First-principles data

TASK on r2SCAN+rVV10 geometries gives 2H-stacked MoTe2 (P63/mmc) in which arsenic substitutes for 2.08% of the tellurium atoms (impurity density 5.4×10²⁰ cm⁻³) (non-SOC calculation, bulk layered phase, ordered array of charge-neutral dopants, undoped lattice constants from r2SCAN+rVV10) (remark: not checked against measurements) an energy of the conduction valley at K relative to the band edge (undoped host) of 0.027 eV, a change on doping in the energy of the conduction valley at K relative to the band edge of -0.023 eV, a depth of the valence valley at K below the valence band edge (undoped host) of 0.038 eV and a change on doping in the depth of the valence valley at K below the valence band edge of 0.093 eV.
r2SCAN-D4//ωB97X-D3(BJ) gives the gas-phase dissociative electron attachment e⁻ + Al(NMe2) → Al⁻ + NMe2 (remark: not checked against measurements) a thermochemical threshold energy at 0 K of 2.95 eV.
LAK on r2SCAN geometries gives an In atom (neighbours O at 2.11, 2.14, 2.32, 2.43 and 2.56 Å; H at 1.79 Å; nearest metal Ga at 3.01 Å; 1.79 Å from the defect) at interstitial H (charge -1; as H on metal; nearest metals In at 1.8 Å, Ga at 2.8 Å, In at 3.1 Å, In at 3.1 Å and Zn at 3.2 Å) in amorphous InGaZnO4 of low density (4.75 g/cm³) (remark: such values missed their lab check, which had only other elements; a learned potential made the glass; usually not the lowest form at this charge) a quadrupole coupling C_Q of ¹¹⁵In of 417 MHz and a field-gradient asymmetry η of 0.80.
r2SCAN+rVV10 predicts that the point defect Ir_W in 2H-WS2 (remark: the spin is unsure) has a unpaired electrons (charge +1) of 0.0, a unpaired electrons (charge 0) of 1, a unpaired electrons (charge -1) of 0.0 and a local moment on the Ir atom (charge 0, in its PAW sphere) of 0.15 μB.
DFT-PBEsol predicts that aluminum-doped ZrO2 in the polar Pca2_1 phase, Al on 6.25% of cation sites with compensating V_O on 1.56% of O sites (ε = 0% (biaxial), (111) film, Zr30Al2O63 SQS supercell, uniform P reversal, oxygen moving across the cation planes via a Pbcm structure) (remark: not checked against measurements) has a switching barrier of 130.4 meV per formula unit, an energy of the reversed state relative to the start, with the dopants left in place of 13.5 meV per formula unit and a spontaneous polarization (half the charge switched along c) of 72.1 μC/cm².
r2SCAN molecular dynamics gives the recoil ejection of C from the surface of bare WC(0001), ending in W (C atom 1.35 Å below the topmost atom, with 6 C-W bonds to the surface, 12.58 eV recoil along the outward surface normal, 0.88 nm² cell, 0 K, single trajectory) a force pulling the C back (at 33.83 fs) of 3.41 eV/Å, a force pulling the C back (at 40.21 fs) of 2.33 eV/Å, a force pulling the C back (at 49.88 fs) of 1.44 eV/Å, a force pulling the C back (at 62.4 fs) of 0.69 eV/Å and a force pulling the C back (at 74.99 fs) of 0.39 eV/Å.
r2SCAN+rVV10 gives wurtzite-type AlN with lithium substituted on 4.17% and hafnium on 8.33% of the cation sites (fully relaxed, single Al42Hf4Li2N48 SQS) an effective coordination number of Al of 4.0, a mean bond length of Al of 1.894 Å, an effective coordination number of Hf of 4.0, a mean bond length of Hf of 2.031 Å, an effective coordination number of Li of 3.9 and a mean bond length of Li of 2.035 Å.
HSE06 on r2SCAN geometries predicts that an O atom (bonded to 3 Ga; to 2 Ga without the defect; 2.45 Å from the defect) at an O vacancy holding one H (charge +1; as H on metal; the missing O was bonded to 3 Ga; nearest metals Ga at 1.8 Å, Ga at 2.2 Å, Ga at 2.4 Å, Ga at 3.3 Å and Ga at 3.5 Å) in amorphous Ga-Zn mixed oxide with a molar Ga-to-Zn ratio of 5:1 (remark: such values missed their lab check; a learned potential made the glass) has a quadrupole coupling C_Q of ¹⁷O of 5.17 MHz.
rev-vdW-DF2 predicts that Al/Co-terminated CoAl(110): AlH2(N(CH3)2)* -> AlH2* + N(CH3)2* (remark: this method missed its lab check) has an activation barrier from the adsorbed reactant of 1.01 eV and an energy of the transition state relative to the gas-phase reactant of -2.54 eV.
DFT-r2SCAN gives hexagonal close-packed Ru(10-10) coated with a thin melt-quenched Al2O3 film (overlayer of 49 atoms/nm², averaged over 2 samples, substrate cut with a first interlayer spacing of 0.78 Å, surface cell area 92 Å²) (remark: not checked against measurements; a learned potential made the layer) a fraction of reflected electrons that keep their in-plane wavevector of 0.44 and a fraction of electrons reflected into another band of 0.61.
PBE0-D3(BJ) predicts that the gas-phase reaction LaCl2(OMe) → LaCl2 + OMe (remark: not checked against measurements) has a bond dissociation enthalpy at 298 K of 468.3 kJ/mol and a reaction entropy at 298 K and 1 bar of 142 J/(mol K).
DFT-HSE06 predicts that the point defect As_Si in beta-Si3N4 (charge 0, spin 1/2, about Cs symmetry, nucleus: Si with 4 N at 1.72 to 1.74 Å, 5.87 Å from the atom with the most spin, mean of 2 alike) (remark: this charge is never the stable one; the isotropic part lacks core polarization) has an isotropic ²⁹Si hyperfine coupling a of -10.4 MHz and an axial ²⁹Si hyperfine coupling b (A∥ = a + 2b) of -0.66 MHz.
ωB97X-D3(BJ) gives the transition state of the gas-phase protolysis IrCp(CO)2 + N2H4 → Ir(NH2NH)(CO)2 + CpH (singlet PES) a Ir-C distance (breaking bond) of 2.39 Å, a Ir-C Mayer bond order (breaking bond) of 0.67, a H-N distance (breaking bond) of 1.68 Å, a H-N Mayer bond order (breaking bond) of 0.16, a Ir-N distance (forming bond) of 2.06 Å and a Ir-N Mayer bond order (forming bond) of 0.70.
DFT-r2SCAN gives a Ga atom (neighbours O at 1.87, 1.89, 2.01 and 2.04 Å; H at 1.65 Å; nearest metal Ga at 2.79 Å; 1.65 Å from the defect) at an O vacancy holding one H (charge +1; as H on metal; the missing O was bonded to 3 Ga; nearest metals Ga at 1.8 Å, Ga at 2.0 Å, Ga at 2.9 Å, Ga at 3.0 Å and Ga at 3.4 Å) in amorphous Ga2O3 (remark: such values missed their lab check; a learned potential made the glass) a quadrupole coupling C_Q of ⁷¹Ga of -24.4 MHz and a field-gradient asymmetry η of 0.29.
r2SCAN+rVV10 gives the 180° polarization domain wall on the (010) plane of orthorhombic HfO2 (space group No. 29, Pca2_1) (with the tetragonal pattern reversed and the polar layers shifted by half a cell, strained across the polar axis by +1.5% along a and 0% along b) (remark: not checked against measurements) a calculated band gap (of a single domain, on the supercell's k-mesh) of 5.0 eV, a calculated band gap (with the walls, on the supercell's k-mesh) of 4.3 eV, a valence band edge relative to a single domain's of 0.49 eV and a conduction band edge relative to a single domain's of -0.23 eV.
transition-state theory on optB88-vdW//r2SCAN+rVV10 gives tricarbonyl(trimethylenemethane)ruthenium adsorbed on a full inhibitor layer of acetic acid (bound by AcOH + OH* → C2H3O2* + H2O; 3.4 per nm²), less one molecule per cell, on amorphous SiO2 with 4.1 OH per nm² (1.45 nm² cell, gas at 10 Pa) (remark: not checked against measurements; one patch of a glass that a learned potential made; the slab has a lower form; with estimated vibrations) a log10 of the equilibrium fractional coverage by the intact molecule, ignoring reactions (250 °C) of -6.8.
scalar-relativistic PBE0 predicts that a free pair of neutral magnesium and osmium atoms (lowest-lying state found, central collision (b = 0), energy in the centre-of-mass frame) (remark: not checked against measurements; lacks spin-orbit coupling, which matters here) has a distance of closest approach (at 1 eV) of 1.975 Å, a distance of closest approach (at 3 eV) of 1.825 Å, a distance of closest approach (at 10 eV) of 1.561 Å, a distance of closest approach (at 30 eV) of 1.291 Å and a distance of closest approach (at 100 eV) of 1.015 Å.
RPBE on r2SCAN geometries gives the (0001) intrinsic stacking fault with ...ABABCACA... stacking in Ru (space group P63/mmc) (ε_⊥ = +3% (tension positive), energies as enthalpies at the resulting constant normal stress) (remark: not checked against measurements) a fault energy of 425 mJ/m².
r2SCAN+rVV10//rev-vdW-DF2 gives bond cleavage in Ta(NH)Br5* yielding Ta(NH)Br4* + Br* on ε-TaN(10-11) terminated by N atoms (remark: the same calculation in rev-vdW-DF2 missed its lab check) an activation barrier from the adsorbed reactant of 0.02 eV.
ωB97X-D3(BJ) gives gaseous Mn(O2CH) (name: (formato)manganese) a zero-point energy of 0.632 eV, a lowest harmonic wavenumber of 234 cm-1 and a highest harmonic wavenumber of 3067 cm-1.
HSE06 on r2SCAN geometries predicts that a Zn atom (bonded to 4 O; 3.05 Å from the defect) at interstitial H (charge -1; as H on metal; nearest metals Zn at 1.7 Å, In at 2.0 Å, Ga at 2.5 Å, Zn at 3.0 Å and In at 3.1 Å) in amorphous In-Ga-Zn oxide (In:Ga:Zn = 4:2:3) (remark: such values missed their lab check; a learned potential made the glass; usually not the lowest form at this charge; includes a lasting rearrangement of the glass) has a quadrupole coupling C_Q of ⁶⁷Zn of -22.0 MHz.
DFT-HSE06 predicts that wurtzite-type GaN with zinc substituted on 33.3% and niobium on 16.7% of the cation sites (zero stress, one Ga24Zn16Nb8N48 special quasirandom structure (SQS), single-domain) (remark: the same calculation in r2SCAN+rVV10 missed its lab check) has a piezoelectric constant d33 of 6.8 pm/V, a piezoelectric constant d31 of -2.5 pm/V, a piezoelectric constant d15 of -1.8 pm/V and a piezoelectric constant d33,f of a clamped film (along c) of 4.84 pm/V.
r2SCAN+rVV10 gives a freestanding ZrO2 membrane with (011) faces and 8 cation layers, derived from the monoclinic P21/c polymorph (NH substituted for O on both faces, 1 per face per 38 Å² cell) (remark: not checked against measurements) a surface energy (mean of both faces, relative to the crystal and free NH3 and H2O at 0 K) of 2.2 J/m², an energy relative to the bulk monoclinic (P21/c) phase and free NH3 and H2O at 0 K of 663.9 meV per cation and an energy change from the bare film (per O replaced by NH, taking up NH3 and giving off H2O, negative if favorable) of 1.046 eV.
PBEsol on HSE06 geometries predicts that interstitial H (charge +1; 2.5 Å into the Si from the interface; nearest its centre are H at 0.0 Å, Si at 1.7 Å and Si at 1.7 Å) in a stack of structural model 2 of SiO2 on (001)-oriented Si (remark: atoms' shifts narrowly missed their lab check; one small model of the interface) has an initial-state Si 2p binding-energy shift caused by the defect (one atom 1.7 Å from the defect's centre, the lower in value of 2 sorts there) of 0.73 eV, an initial-state Si 2p binding-energy shift caused by the defect (one atom 1.7 Å from the defect's centre, the higher in value of 2 sorts there) of 0.80 eV, an initial-state O 1s binding-energy shift caused by the defect (one atom 2.7 Å from the defect's centre) of 0.63 eV, an initial-state Si 2p binding-energy shift caused by the defect (one atom 2.9 Å from the defect's centre) of 0.36 eV, an initial-state O 1s binding-energy shift caused by the defect (one atom 3.0 Å from the defect's centre) of 0.37 eV and an initial-state Si 2p binding-energy shift caused by the defect (one atom 3.1 Å from the defect's centre) of 0.50 eV.